Computed values

## zinc-blende GaAs (F-43m), B on Ga's site next to a vacancy of Ga, charge 0, spin 3/2, about Cs symmetry, nucleus: As with 1 B at 2.13 Å and 2 Ga at 2.49 to 2.50 Å, with the most spin
r2SCAN on HSE06 geometries results
remark: the ground state is unsure; the isotropic part lacks core polarization; in a test radical the isotropic part was over 25% off the all-electron value
isotropic hyperfine coupling to arsenic-75: 77.5 MHz
⁷⁵As anisotropic hyperfine constant b (A∥ = a + 2b): 58.4 MHz

## CuCl2 (001), ligand transfer Cl* + Sn(acac)2 → acac* + SnCl(acac), which hands acac to a top Cu atom (originally bonded to 4 Cl), 1.67 nm² surface cell
HSE06-D3(BJ)//r2SCAN+rVV10 results
remark: not checked against measurements; a lower magnetic state may exist; its electronic state is in doubt; the gas is oxidised by the surface as it binds
ΔE_ads before reaction (negative if bound): -1.22 eV

## interface model of orthorhombic Hf0.5Zr0.5O2(100) on a-SiO2, Si atom (bonded to 4 O at 1.59 to 1.82 Å; 2.9 Å from the defect's centre; 6.1 Å into the amorphous SiO2 from the other interface) at an O vacancy (charge +2; 4.6 Å into the amorphous SiO2 from the interface) in a stack
HSE06 results
remark: one small model of the interface; the alloy is an ordered stand-in; atoms move off their sites
q_IAO(Si) in the ground state: 1.84 e

## a shorted capacitor of wurtzite Al0.67Sc0.33N (0001) on Pt(111) and under Zr-ended ZrN(111), 8 cation planes thick, ordered alloy with zigzag chains of the rarer cation, fcc Pt and rock-salt ZrN strained to fit the film, abrupt single-domain model
r2SCAN+rVV10 results
remark: not checked against measurements; such voltages were far off in lab checks, mostly with the wrong sign
Vbi at D = 0 (top electron barrier minus bottom): -1.27 V

## hafnon (hafnium(IV) silicate), La–Ti complex (La_Hf–Ti_Hf), charge -1, atom: O with 1 Si at 1.62 Å, 1 Ti at 2.03 Å and 1 La at 2.34 Å, 2.0 Å from the defect
r2SCAN results
O Bader charge q (ground state): -1.44 e
change in O Bader charge relative to the perfect crystal: 0.04 e

## Si(100)-(2×1) with the dangling bond of every dimer atom saturated by one F, Zr atom (in C8H24N4Zr; bonded to 4 N, and to 2 F of the surface) of reacted Zr(NMe2)4 (split into C4H12F2N2Zr (with F2 from the slab, with no bond to the surface) and 2 × C2H6N (on Si)), adsorption density 0.85 nm⁻²
r2SCAN ΔSCF on r2SCAN+rVV10 geometries results
remark: its lab check passed, but had no case like this; its calibration, in a metal, may not carry over; other products may be lower; less sure for a transition metal in a compound
Zr 3d5/2 BE (vs. E_vac of the adsorbate-free surface, one-point calibration to experiment): 186.72 eV

## hydroxylated anatase TiO2(001) surface (4.7 terminal OH/nm²), O atom (bonded to C, and to Ti of the surface) of intact adsorbed MeCHO, adsorption density 0.78 nm⁻²
r2SCAN ΔSCF on r2SCAN+rVV10 geometries results
remark: the real surface's full reconstruction is left out; at best metastable, as a reacted form is lower; less sure, as electrons probably drifted into a level that the hole pulls down
O 1s BE (vs. E_vac of the adsorbate-free surface, one-point calibration to experiment): 538.35 eV
O 1s CLS relative to the substrate component: 2.70 eV
final-state contribution to the O 1s core-level shift relative to the substrate peak: 1.66 eV

## bare (111)-oriented Rh, band of the antisymmetric C-H stretch of CH3 bonded to two Rh (one mode per cell) at the reacting site after the step OMe* → O* + CH3* (earlier: OMe is adsorbed alone), cell area 1.0 nm²
rev-vdW-DF2 results
remark: the product may have lower forms
average length of the stretching bonds: 1.102 Å

## dried amorphous SiO2, with strained, exposed Si and 1.4 free OH per nm², surface Si atom (bonded to 4 O, and to O of the adsorbate; 1.5 Å below the adsorbate-free surface's top heavy atom) beside intact adsorbed SiPh(OMe)3, coverage 0.69 per nm²
PBEsol ΔSCF on r2SCAN+rVV10 geometries results
remark: its lab check passed, but had no case like this; one small patch, and a learned potential made the glass; the surface is metastable, as it has a lower form; at best metastable, as a reacted form is lower
Si 2p3/2 BE (vs. E_vac of the adsorbate-free surface, one-point calibration to experiment): 109.14 eV
Si 2p3/2 CLS relative to the substrate component: 0.57 eV

## aluminium nitride, Ga–S complex (Ga_Al–S_N), most stable geometry for each charge state
HSE06 results
remark: not checked against measurements
hydrostatic strain-induced shift in formation energy for charge state q = 0 at ΔV/V = -1.5%: 331 meV
hydrostatic strain-induced shift in formation energy for charge state q = 0 at ΔV/V = +1.5%: -324 meV
ΔE_form (-2% biaxial strain, (001) plane, q = 0): 537 meV
ΔE_form (+2% biaxial strain, (001) plane, q = 0): -554 meV
change in defect formation energy at -1% strain under uniaxial stress along [100] for charge state 0, most favorable orientation: 93 meV
change in defect formation energy at +1% strain under uniaxial stress along [100] for charge state 0, most favorable orientation: -104 meV

## the gas-phase ion-pair formation e⁻ + ScEt2(OH) → ScEt(OH)⁺ + C2H5⁻ + e⁻
CCSD(T)//ωB97X-D3(BJ) results
remark: not checked against measurements
thermodynamic energy threshold E_thr at 0 K: 8.80 eV

## boron monoarsenide (F-43m), strained along the (100) plane normal, no lateral cell relaxation
r2SCAN results
true tensile stress σ at ε = 18%: 40.0 GPa
true tensile stress σ at ε = 21%: 44.3 GPa
true tensile stress σ at ε = 24%: 47.7 GPa
true tensile stress σ at ε = 27%: 49.9 GPa
true tensile stress σ at ε = 30%: 51.2 GPa
true tensile stress σ at ε = 33%: 51.6 GPa

## Ga at the Σ5 (210)/[001] symmetric tilt GB in body-centred cubic Mo, most compressed Mo substitutional site, solute coverage 1/0.89 nm⁻²
r2SCAN results
remark: this method missed its lab check
E_seg vs. substitutional solute in bulk Mo (E_seg < 0: segregation favored): -0.39 eV

## non-crystalline In–Ga–Zn oxide with [In]:[Ga]:[Zn] = 1:3:6, defect-free quenched configuration #6
LAK ΔSCF on r2SCAN geometries results
remark: such values missed their lab check; a learned potential made the glass
change in mean BE(O 1s) − mean BE(In 3d) vs. crystalline In2O3: 0.11 eV
change in mean [BE(O 1s) − BE(Ga 2p)] vs. crystalline β-Ga2O3: -0.17 eV
change in mean BE(O 1s) − mean BE(Zn 2p) vs. crystalline ZnO: -0.24 eV

## amorphous Ga-Zn-O with Ga:Zn = 5:1, Zn atom (bonded to 4 O at 1.98 to 2.02 Å), defect-free quenched configuration #8
HSE06 on r2SCAN geometries results
remark: such values missed their lab check; a learned potential made the glass
zinc-67 quadrupolar coupling C_Q: 17.3 MHz

## hexagonal lanthanum sesquioxide (P-3m1), Fe replacing La, charge +2, spin 7/2, about Cs symmetry, nucleus: Fe with 4 O at 1.91 Å, part of the defect and with the most spin
DD-PBE0 on HSE06 geometries results
remark: transition-metal guests' couplings missed their lab check; the orbital term is left out, and may be large
⁵⁷Fe isotropic HFC constant: -12.6 MHz
anisotropic ⁵⁷Fe hyperfine coupling constant b (A∥ = a + 2b): -0.03 MHz

## beta-trisilicon tetranitride, interstitial Ir, charge 0, spin 1/2, about C1 symmetry, nucleus: Si with 4 N at 1.72 to 1.74 Å, 3.54 Å from the atom with the most spin
r2SCAN on HSE06 geometries results
remark: the isotropic part lacks core polarization
²⁹Si Fermi contact term: 1.95 MHz
²⁹Si dipolar hyperfine coupling T (A∥ = a_iso + 2T): -1.15 MHz

## amorphous Si2N2O surface with 1.7 NH2/nm², 3.4 OH/nm² and 3.4 NH/nm², etch step (*N)(*O)2SiF + HF(g) → (*N)(*O)SiF2 + *OH (HF breaking the Si-O back bond, with a neighbouring group of the surface as the proton's relay), Si with F at 1.59 Å, O at 1.62 and 1.62 Å and N at 1.70 Å in the initial state, 1.62 Å bond ruptured, 1.18 nm² per cell
HSE06-D3(BJ)//r2SCAN+rVV10 results
remark: its edge-sharing tetrahedra may be unusually reactive; one patch of a glass that a learned potential made; one site of one small amorphous model; the surface is metastable, as it has a lower form
calculated electronic gap of the thin slab model with surface-bound products, counting surface states: 5.28 eV

## dissociation of adsorbed HF into adsorbed F and H on the Si-terminated (112) surface of tetragonal MoSi2 precovered with 9.7 F per nm², surface cell area 1.24 nm²
harmonic transition-state theory on optB88-vdW//rev-vdW-DF2 results
remark: the same calculation in rev-vdW-DF2 missed its lab check on clean surfaces' barriers; the surface itself rearranges; may include a further rebuilding of the surface
200 °C forward rate constant, log10(k/s⁻¹): 6.1
300 °C forward rate constant, log10(k/s⁻¹): 7.1
400 °C forward rate constant, log10(k/s⁻¹): 7.9
common logarithm of the rate constant of the back reaction in s⁻¹ per site, at 300 °C and unit coverages: 0.6
log₁₀ of the reaction probability per gas-surface collision at 300 °C, without blocking by the layer: -4.6

## aqueous cleavage of the Ge-Ge bond of GeH-Ge at a corner of a ten-atom cage cut from germanium and capped with H, as on a (111) face (a cluster model of germanium) by water, +3 explicit H2O, pure H2O, direct, no adduct
ωB97M-V/SMD//B3LYP-D4 results
remark: this method missed its lab check; the change with temperature is unreliable; rough, as its top isn't a saddle; ωB97M-V's barriers for Ge and SiGe are far above those from measured etch rates
activation free energy at 80 °C (largest rise from the reactants or any earlier minimum): 170.9 kJ/mol
log10(k_Eyring/s⁻¹) per bond at 80 °C in pure water: -12.4
activation free energy at 160 °C (largest rise from the reactants or any earlier minimum): 184.0 kJ/mol
log10(k_Eyring/s⁻¹) per bond at 160 °C in pure water: -9.2

## Se-doped InSb (F-43m, 2.3×10²⁰ cm⁻³, 1.56% of Sb sites substituted), ordered neutral dopants, r2SCAN+rVV10 lattice parameters of the pristine host, spin-orbit coupling neglected
r2SCAN results
remark: the same calculation in HSE06 missed its lab check
calculated energy gap change of the dopant-free host with an equal number of excess electrons in a homogeneous neutralizing background: -0.001 eV

## Mo_Al near the a-Al2O3/monolayer MoS2 interface, site in the amorphous Al2O3 film, 2.0 Å off interface 1, CN = 4 (O)
HISS results
remark: one site in one model; includes a wider rearrangement of the stack; the defect moves or rebonds away from this site; not converged with the cell's size; the same calculation in HSE06 missed its lab check
Et − EV (+2/+1, ML MoS2): 1.53 eV

## non-crystalline In–Ga–Zn oxide with [In]:[Ga]:[Zn] = 2:1:3, O atom (bonded to 1 In and 2 Zn at 1.83 to 2.08 Å), defect-free quenched configuration #7
HSE06 on r2SCAN geometries results
remark: such values missed their lab check; a learned potential made the glass
electric quadrupole coupling constant C_Q of the O-17 nucleus: 4.53 MHz

## o-HfO2 (Pca2_1) anion-codoped with N (1.56% of the anion sites) and H (1.56% of the anion sites), zero external stress, Hf32O62NH periodic cell, one domain, index 1 for the long axis and 3 for the polar axis, pointing along P relative to fluorite
r2SCAN+rVV10 results
remark: not checked against measurements
piezoelectric constant e33: -1.21 C/m²
piezoelectric constant e31: -1.49 C/m²
piezoelectric constant e32: -1.42 C/m²
piezoelectric constant e15: -0.22 C/m²
piezoelectric constant e24: 0.60 C/m²